OTi₆ [P3̄1c, No. 163], relaxed using the r2SCAN functional / LAK + Boltzmann transport with a constant mean free path (remark: the same calculation in r2SCAN missed its lab check) / 295 K Hall concentration (unsigned, from the mean Hall coefficient) 2.59 ×10²² cm⁻³ / Hall mobility at 295 K normalized to a 1 nm mean free path 1.01 cm2/V·s
In-doped polar orthorhombic HfO₂ (Pca2₁) with In on 6.25% of cation sites and charge-compensating vacancies on 1.56% of O sites, (111) film, biaxial strain ε = 0%, one quasi-random cation arrangement in a Hf₃₀In₂O₆₃ cell / HSE06 on r²SCAN+rVV10 geometries (remark: not checked against measurements) / computed E_gap (counting any defect levels) 5.07 eV
reaction Ru(acac)* → Ru* + acac* on Ru/Si-terminated CsCl-type RuSi(110), acac: acetylacetonate / rev-vdW-DF2 (remark: this method puts whole depositions too far uphill) / ΔE of reaction with adsorbates at infinite separation 0.72 eV
Ta(CH₃)₃Cl₂* + H* → Ta(CH₃)₂Cl₂* + CH₄* on Si-terminated TaSi₂(101̄2) / optB88-vdW//rev-vdW-DF2 (remark: the same calculation in rev-vdW-DF2 missed its lab check) / Ea relative to separately adsorbed reactants 0.77 eV
clean Ru(0001), O atom (bonded to C, and to Ru of the surface; one of 2 alike) of intact adsorbed RuCpEt(CO)2, at a coverage of 0.99/nm² / r²SCAN ΔSCF on r²SCAN+rVV10 geometries (remark: not checked against measurements; at best metastable, as a reacted form is lower) / core-level O 1s binding-energy shift (relative to O bonded to C in gaseous RuCpEt(CO)2, after adding the adsorbate-free surface's work function) -2.89 eV / initial-state part of the O 1s shift (relative to O bonded to C in gaseous RuCpEt(CO)2, after adding the adsorbate-free surface's work function) 0.23 eV / final-state (screening) part of the O 1s shift (relative to O bonded to C in gaseous RuCpEt(CO)2, after adding the adsorbate-free surface's work function) -3.12 eV
reaction SiH3I* → SiH2I* + H* on Si-terminated ZrSi2(021) (axes c < a < b) / rev-vdW-DF2 (remark: not checked against measurements) / ΔE of reaction with adsorbates at infinite separation -1.26 eV
short-circuited TiB₂(0001)/Al₀.₇₅Sc₀.₂₅N(0001)/TiB₂(0001) capacitor with a wurtzite film and B-terminated electrodes, 8 cation planes thick, ordered alloy with zigzag chains of the rarer cation, AlB2-type TiB2 strained to fit the film, abrupt single-domain model, planes counted from the interface that the polarization points away from / r²SCAN+rVV10 (remark: not checked against measurements; the electrode is strained by up to 6.8%) / average Bader charge of the cations in cation plane 1 2.26 e / average Bader charge of the cations in cation plane 2 2.26 e / average Bader charge of the cations in cation plane 3 2.26 e / average Bader charge of the cations in cation plane 4 2.26 e / average Bader charge of the cations in cation plane 5 2.26 e / average Bader charge of the cations in cation plane 6 2.26 e
cyclo[CH(SiCl)CHCHCHCH] adsorbed on Ni/Si-terminated NiSi(010) (axes b < a < c) / rev-vdW-DF2 (remark: this method missed its lab check) / E_form using HCl, SiH₄, CH₄ and H₂ gases as references 2.63 eV
clean Mo(110), chlorotrimethylsilane adsorbed, 1.12 nm² periodic slab model / optB88-vdW//r²SCAN+rVV10 (remark: not checked against measurements) / molecular adsorption energy (negative if bound) -0.76 eV
rutile O₂Ti [P4₂/mnm, No. 136], palladium in an interstitial position / HSE06 (remark: a lower state may be missing; a charge may not be stable; this method missed its lab check on levels) / ZPL energy for hole capture by the +3 charge state 1.91 eV / relaxation energy E_rel (hole capture, initial charge +3) 1.17 eV / average phonon energy ⟨ħω⟩ for hole trapping at a defect of charge +3 67 meV / lower-bound Huang-Rhys factor for capture of a hole by the defect with charge +3 17.5 / classical barrier ΔEb for non-radiative hole capture in the +3 charge state 0.12 eV / peak emission energy Eem for hole capture at charge +3 (if radiative) 0.74 eV
aqueous [TaO(H3SiO4)(OH)3(H2O)]⁻, distorted octahedral, singlet, ligand bound by 1 O, protonated at O ×3; ligand, in any protonation state: silicate / B3LYP-D4/C-PCM with no outer waters / distance between tantalum and the coordinating oxygen of the ligand 2.032 Å / Ta–oxo bond length 1.780 Å / min. bond length (Ta-OH) 1.990 Å / length of the longest tantalum–hydroxide bond 2.066 Å / Ta–OH₂ distance 2.511 Å
gaseous GaCl3(NH3)⁺, doublet, cation of: amminetrichlorogallium / ωB97X-D3(BJ) / zero-point energy EZP 1.183 eV / lowest harmonic wavenumber ν̃_min 61 cm^-1 / largest harmonic wavenumber 3548 cm^-1